tetragonal Ge2MnNiSc (I-4m2, no. 119) by r2SCAN -> occupation n_3d per Sc atom 1.9, scandium 3d band centre (filled states only, Fermi level at zero) -2.19 eV, occupation n_3d per Mn atom 5.7, manganese 3d band centre (filled states only, Fermi level at zero) -3.07 eV, occupation n_3d per Ni atom 8.9, nickel 3d band centre (filled states only, Fermi level at zero) -2.18 eV
Nb4Ni5Sn5 (I-4) by r2SCAN -> mean atoms-in-molecules (AIM) basin volume for Nb 15.6 Å^3, mean atoms-in-molecules (AIM) basin volume for Ni 16.4 Å^3, mean atoms-in-molecules (AIM) basin volume for Sn 23.2 Å^3
ZnMnO3 (Pnma) by r²SCAN+U -> occupation n_3d per Zn atom 9.9, centroid of the occupied Zn 3d PDOS (E_VBM = 0) -4.83 eV, occupation n_3d per Mn atom 4.8, centroid of the occupied Mn 3d PDOS (E_VBM = 0) -4.15 eV, occupation n_2p per O atom 5.1, centroid of the occupied O 2p PDOS (E_VBM = 0) -3.18 eV
cubic Pt2ScSn (Fm-3m, no. 225) by r2SCAN -> heat of formation -0.93 eV per atom
tetragonal Au4TiZn5 (P4/mmm, no. 123) by r2SCAN -> net magnetic moment μ 0.10 μ_B/atom
monoclinic Ca5Ge4 (C2/m, no. 12) by r2SCAN -> 450 nm reflectance 47 %, 550 nm reflectance 48 %, 633 nm reflectance 42 %, 650 nm reflectance 41 %
hexagonal AlPtTi (P-62c, no. 190) by r2SCAN -> occupation n_3d per Ti atom 2.8, titanium 3d band centre (filled states only, Fermi level at zero) -2.03 eV, occupation n_5d per Pt atom 8.9, platinum 5d band centre (filled states only, Fermi level at zero) -4.35 eV, occupation n_3p per Al atom 2.4, aluminum 3p band centre (filled states only, Fermi level at zero) -3.42 eV
monoclinic Br4Cl2Rb2U (C2/m, no. 12) by r²SCAN+U -> heat of formation -1.98 eV per atom